Calculated properties

Calculations on triclinic PdS6Br2 in P-1 (+1% uniaxial strain along [001], other dimensions held) with LDA yield a hole eff. mass (directional harmonic avg.) of 1.315 mₑ.